{"compound": "orthorhombic Al4NiMnY2", "space_group": "Amm2", "method": "DFT-r2SCAN", "ħω_p [eV]": 2.64, "Fermi-surface rms average of v_F [×10⁵ m/s]": 3.98, "product of resistivity and mean free path [×10⁻¹⁶ Ω m²]": 31.2, "plasma frequency along the direction where it is lowest [eV]": 1.62, "highest plasma frequency ω_p in any direction [eV]": 3.03, "resistivity–mean free path product along the best axis [×10⁻¹⁶ Ω m²]": 24.3}
{"compound": "rhombohedral PmNa2RbI6", "space_group": "R3", "method": "DFT-HSE06", "remark": "4f levels left out", "computed E_gap [eV]": 4.36}
{"compound": "orthorhombic Zn3Nd", "space_group": "Pnma", "method": "DFT-r2SCAN", "abs. cross section per particle volume (small sphere in water, 400–700 nm) [μm²/μm³]": 13, "abs. cross section per particle volume (small sphere in water, 700–1350 nm) [μm²/μm³]": 5.0}
{"compound": "Cs3Na2LaCl9", "space_group": "P-3m1", "method": "r2SCAN+rVV10", "magnetic moment per atom [μB per atom]": 0.07}
{"compound": "tetragonal Ga4Au3Ca", "space_group": "P4/mmm", "method": "DFT-r2SCAN", "Im ε_inter at ħω = 3 eV": 9.9, "Im ε_inter at ħω = 5 eV": 4.6}
{"compound": "monoclinic SrHfAs2O8", "space_group": "C2/m", "method": "DFT-r2SCAN", "B/G ratio": 1.51, "P-wave velocity V_P [km s⁻¹]": 4.62, "transverse sound velocity [km s⁻¹]": 2.74, "mean acoustic wave velocity [km s⁻¹]": 3.04, "T_D [K]": 368, "theoretical minimum κ_L [W/mK]": 0.93}
{"compound": "orthorhombic InAg2Y6", "space_group": "Immm", "method": "DFT-r2SCAN", "resistivity–mean free path product along the worst axis [×10⁻¹⁶ Ω m²]": 49.8}
{"compound": "monoclinic C4H8ClF2NO2", "space_group": "P2_1/c", "method": "r2SCAN+rVV10", "C 2p orbital occupancy per atom": 2.3, "DOS-weighted average of E − E_VBM over occupied C 2p states [eV]": -5.51, "H 1s orbital occupancy per atom": 0.5, "DOS-weighted average of E − E_VBM over occupied H 1s states [eV]": -5.74, "O 2p orbital occupancy per atom": 4.6, "DOS-weighted average of E − E_VBM over occupied O 2p states [eV]": -3.68}
{"compound": "tetragonal UP4S12", "space_group": "I4_1/a", "method": "DFT-HSE06", "computed E_g (direct) [eV]": 2.63}
{"compound": "trigonal RhCdTeO6", "space_group": "P-31c", "method": "DFT-r2SCAN", "energy above the convex hull [meV per atom]": 19, "cohesive energy [eV atom⁻¹]": 3.96, "ρ [g/cc]": 6.52, "SOC-corrected formation energy [eV atom⁻¹]": -1.086}
{"compound": "tetragonal Ta2YSi2", "space_group": "I4/mmm", "method": "DFT-r2SCAN", "free-carrier plasma energy without interband screening [eV]": 4.14, "lowest of the three principal unscreened plasma energies [eV]": 2.68, "lowest plasmon excitation energy [eV]": 18.37, "absorptance averaged over the solar spectrum in the opaque limit [%]": 47, "light transmittance τ_v of a 10 nm layer [%]": 22, "spectral width of the hyperbolic regime [eV]": 0.00}
{"compound": "rhombohedral Pu3PdCs2O12", "space_group": "R-3", "method": "r2SCAN+U", "magnetization [T]": 0.22}
{"compound": "K2PbSnO4", "space_group": "Pmn21", "method": "r2SCAN shifted to the HSE06 gap", "direct-transition absorption onset at α = 1 × 10⁴ cm⁻¹ [eV]": 3.73, "computed blueshift of the absorption onset from the bandgap [eV]": 0.03, "direct-transition absorption onset at α = 10 × 10⁴ cm⁻¹ [eV]": 3.92, "direct absorption coefficient at 589 nm [per μm]": 0.00, "ideal solar conversion efficiency of a 0.5 micron thick PV cell without phonon-assisted absorption [%]": 0.4}
{"compound": "YAl8", "space_group": "I4/mmm", "method": "DFT-r2SCAN", "R(450 nm) [%]": 80, "R(550 nm) [%]": 78, "R(633 nm) [%]": 78, "R(650 nm) [%]": 78}
{"compound": "tetragonal Fe9Se8", "space_group": "P4mm", "method": "DFT-r2SCAN", "E_f [eV atom⁻¹]": -0.35}
{"compound": "triclinic Ni2ZnAsO6", "space_group": "P1", "method": "r2SCAN+U", "conduction-band effective mass at 12° from the c axis [m₀]": 3.0, "m_e* at 14° from a [m₀]": 6.6}